Simulation summary

Task: estimate the harmonic transition-state theory on rev-vdW-DF2 result for the reaction Rh(hfac)(CO)2* → Rh(CO)2* + hfac* on Rh(211) precovered with 5.6 O per nm² (1.78 nm² cell, hfac: hexafluoroacetylacetonate) (remark: this method missed its lab check on clean surfaces' barriers; may be too fast, as any rise to the separated fragments isn't counted; DFT didn't follow the whole path).
Answer: log10(kf/s⁻¹) at 200 °C 4.4, log10(kf/s⁻¹) at 300 °C 5.9, log10(kf/s⁻¹) at 400 °C 7.0 and log10 γ (reaction probability per gas-phase collision with the surface, no blocking by the layer, 300 °C) 0.0

Task: estimate the harmonic transition-state theory on rev-vdW-DF2 result for splitting of HCOOH* into HCO* and OH* on the (211) face of iridium with preadsorbed fluorine at 12.8 × 10¹⁴ cm⁻² (slab cell with a surface area of 1.09 nm²) (remark: this method missed its lab check on clean surfaces' barriers; the barrier may be too high, as the path starts above the reactants' lowest state; the layer rearranges into a higher form than its reference, and a lower one may exist).
Answer: log10(kf/s⁻¹) at 200 °C -6.9, log10(kf/s⁻¹) at 300 °C -3.6, log10(kf/s⁻¹) at 400 °C -1.3 and log10 γ (reaction probability per gas-phase collision with the surface, no blocking by the layer, 300 °C) -11.2